First-principles data

Compound & Case & Theory & Remark & Result \\
\hline
bare C54-TiSi$_{2}$(001) slab & reaction MoO2Cl2 → MoO2Cl* + Cl* at a full inhibitor layer of trimethoxy(propyl)silane (bound by Si(nPr)(OMe)3 → SiC5H13O2* + CH3O*; 1.3 per nm²), less one molecule per cell,, 1.57 nm² slab cell, gas phase at 10 Pa & transition-state theory on optB88-vdW//r²SCAN+rVV10 & not checked against measurements; an upper limit; the inhibitors move aside, over an unknown barrier; the slab has a lower form; with estimated vibrations & log10 of the reactive sticking coefficient at 400 °C 0.0 \\
pristine TiN(100) & reaction [C4H9O3P]H* + HfCl4 → [C4H9O3P]HfCl3* + HCl at a full inhibitor layer of butylphosphonic acid (bound by BuPO3H2 → PC4H10O3* + ½ H2; 5.6 per nm²), 1.78 nm² slab cell, gas phase at 10 Pa & transition-state theory on r²SCAN+rVV10 & not checked against measurements; from a constrained structure, not a true saddle; with estimated vibrations & log10 of the reactive sticking coefficient at 250 °C -50.3 \\
amorphous HfO$_{2}$ film surface with an areal OH density of 6.7/nm² & reaction O-H* + HfCp2Cl2 → O-Hf(C5H5)2Cl* + HCl (HfCp2Cl2 = dichlorobis(cyclopentadienyl)hafnium) at a full inhibitor layer of butanethiol (bound by BuSH + OH* → C4H9S* + H2O; 3.3 per nm²), less one molecule per cell,, 1.19 nm² slab cell, gas phase at 10 Pa & transition-state theory on r²SCAN+rVV10 & not checked against measurements; from a constrained structure, not a true saddle; one patch of a glass that a learned potential made; with estimated vibrations & log10 of the reactive sticking coefficient at 250 °C -1.3 \\
the gas-phase ligand exchange Rh(CH2CHCH2)3 + AlH3 → RhH(CH2CHCH2)2 + AlH2(CH2CHCH2) & - & transition-state theory with Eckart tunneling on ωB97M-V//ωB97X-D3(BJ) & not checked against measurements; one step's saddle wasn't found in DFT; overstated, as the saddle lies below the reactants; the pair may be trapped as a complex & log10 of the per-collision reaction probability at 100 °C in the high-pressure limit -3.9; log10 of the per-collision reaction probability at 200 °C in the high-pressure limit -4.1; log10 of the per-collision reaction probability at 300 °C in the high-pressure limit -4.2; log10 of the per-collision reaction probability at 400 °C in the high-pressure limit -4.3 \\
the gas-phase reaction HCl + Si(NH2)3 → H + SiCl(NH2)3 & second reactant: a molecular model of a K centre, which is a threefold Si with an unpaired electron; surface modeled: silicon nitride & transition-state theory with Eckart tunneling on ωB97M-V//ωB97X-D3(BJ) & not checked against measurements & log10 of the per-collision reaction probability at 100 °C in the high-pressure limit -8.7; log10 of the per-collision reaction probability at 200 °C in the high-pressure limit -7.6; log10 of the per-collision reaction probability at 300 °C in the high-pressure limit -6.9; log10 of the per-collision reaction probability at 400 °C in the high-pressure limit -6.4 \\
gas-phase ligand exchange via proton transfer TiCl$_{4}$ + (CH$_{3}$)$_{3}$CNH$_{2}$ → Ti((CH$_{3}$)$_{3}$CNH)Cl$_{3}$ + HCl & - & transition-state theory with Eckart tunneling on ωB97M-V//ωB97X-D3(BJ) & this method missed its lab check on rates & log10 of the per-collision reaction probability at 100 °C in the high-pressure limit -13.0; log10 of the per-collision reaction probability at 200 °C in the high-pressure limit -11.4; log10 of the per-collision reaction probability at 300 °C in the high-pressure limit -10.4; log10 of the per-collision reaction probability at 400 °C in the high-pressure limit -9.6 \\
hydroxylated wurtzite ZnO(0001), with 5.6 bridging OH per nm² & reaction OH* + BuSH → SBu* + H2O (BuSH = butanethiol), 1.08 nm² cell, gas at 10 Pa & transition-state theory on ωB97M-V//r²SCAN+rVV10 & r2SCAN+rVV10 missed its lab check on sticking probabilities; an upper limit; no saddle was found; the polar slab has an unscreened field; with estimated vibrations & log10 of the reactive sticking coefficient at 250 °C 0.0 \\
gas-phase reaction Ru(tmm)(CO)2 + Si(OH)(CH3)(OSiH3)2 → RuH(OSi(CH3)(OSiH3)2)(tmm)(CO)2 & second reactant: a molecular model of a silanol beside a methyl; surface modeled: a low-k organosilicate; tmm: trimethylenemethane & transition-state theory with Eckart tunneling on ωB97M-V//ωB97X-D3(BJ) & not checked against measurements; in ωB97M-V at 300 °C it's limited by the product's own Gibbs energy, so only an upper bound; the pair has a much lower bound form, so the molecule may stay on the site instead; a species has a lower, rearranged form; needs a change of spin, so may be far slower; a species is a high-lying triplet, not what would really form & log10(k$_{∞}$/k$_{coll}$) at 100 °C on the singlet surface -24.8; log10(k$_{∞}$/k$_{coll}$) at 200 °C on the singlet surface -20.8; log10(k$_{∞}$/k$_{coll}$) at 300 °C on the singlet surface -18.1; log10(k$_{∞}$/k$_{coll}$) at 400 °C on the singlet surface -16.2 \\